First-principles data

| crystal | functional | remark | terrace hopping rate per path at 25 °C [s⁻¹] | terrace hopping rate per path at 100 °C [s⁻¹] | terrace hopping rate per path at 250 °C [s⁻¹] | terrace hopping rate per path at 400 °C [s⁻¹] |
|---|---|---|---|---|---|---|
| isolated Ir adatom at the A-type step (square microfacet) of Au(111) | transition-state theory on PBEsol with r2SCAN+rVV10's prefactor | the same calculation in r2SCAN+rVV10 missed its lab check on barriers; the adatom is metastable, as it's lower once it enters or rearranges the surface; the prefactor is assumed, and may be tenfold off | 5.9e+08 | 3.3e+09 | 2.3e+10 | 7e+10 |
| a single Al adatom at a B step (with a triangular microfacet) of Mg(0001) | transition-state theory on RPBE with r2SCAN+rVV10's prefactor | the same calculation in r2SCAN+rVV10 missed its lab check on barriers; the adatom is metastable, as it's lower once it enters or rearranges the surface; only a scale, as the barrier is under 3 kT | 1.3e+12 | 1.5e+12 | 1.6e+12 | 1.7e+12 |
| a single Sb adatom at a close-packed step of Ta(110) | transition-state theory on PBEsol | the same calculation in r2SCAN+rVV10 missed its lab check on barriers | 310000 | 7.1e+06 | 2.5e+08 | 1.8e+09 |